According to MACE-MPA-0 (machine-learned potential), the Nb-Zn-Sn compound Nb6ZnSn [Pm-3] has a longitudinal speed of sound in a polycrystal of 4.710 km/s, a transverse speed of sound in a polycrystal of 2.562 km/s and an elastic Debye temperature of 323.5 K.
According to PET-OMat-S (machine-learned potential), CoNi3Si8 (cobalt nickel silicide) [P4/mmm] (shear strain of +2.25% between the [110] and [001] directions) has an energy relative to the unstrained cell of 1.296 meV/atom and a shear stress of 1.347 GPa.
According to SevenNet-l3i5+D3(BJ) (machine-learned potential), CsCl-type CsAu (+2.4% [001] uniaxial strain, lateral dimensions fixed) (remark: without LO-TO splitting) has a highest zone-center phonon of 57 cm⁻¹.
According to DFT (r2SCAN), ScTaO4 (scandium tantalum oxide) [P-4m2] has a formation energy of -3.4 eV per atom.
At the RPBE level, Si [Ia-3] (remark: doubtful; without LO-TO splitting) shows a highest zone-center phonon of 438 cm⁻¹. Measurements on Si (Fd-3m) find a highest zone-centre phonon of 520 cm⁻¹ (Raman scattering).
At the DFT (PBE) level, ScCu2GaO4 [P-3m1] shows a volume of 12 Å³ per atom.
According to DFT (PBE), MnNbS4 (manganese niobium sulfide) [Amm2] ((100) in-plane biaxial strain of +2.4%) has a largest spin moment on one atom of 2.985 μB.
According to DFT (r2SCAN), ordered Hg2SnS2.5Te0.5 [P3m1] (pressurized to 2 GPa) has a change in volume of -2.784 %.
At the PET-OMat-S (machine-learned potential) level, YAl5N6 [C2/m] shows a formation energy of -1.2 eV per atom.
According to DFT (PBEsol), rhombohedral Sb ((11-20) in-plane biaxial strain of +1.5%) has a strain normal to the (11-20) plane of -0.950 %.
At the DFT (PBE) level, Sr2ScNbO6 [P4/mmm] shows a calculated smallest direct gap of 0.965 eV.
According to PET-OMat-S (machine-learned potential), ordered Y2Ga0.5Al0.5Sb3 [Pm] (remark: without LO-TO splitting) has a highest zone-center phonon of 302 cm⁻¹.
At the DFT (PBE) level, RuZrCrN3 [I4mm] (on the lattice of HfZrCrN3) shows a magnetic moment of 0.5 μB per atom.
At the PBE+D3(BJ) level, vacancy-ordered double perovskite Cs2PbCl6 [Fm-3m] (remark: doubtful) shows a hole mass (harmonic mean over directions) of 2.111 m_e.
At the revPBE level, the Pt-Cu-Al compound PtCuAl2 [P2/m] shows a density of states within about 0.2 eV of the Fermi level of 0.318 states/eV per atom and a mean Fermi velocity of 7.498 10⁵ m/s.
At the PW91 level, the Nb-W compound NbW3 [Cmmm] ((001) in-plane biaxial strain of -1.5%) shows a volume of 16 Å³ per atom.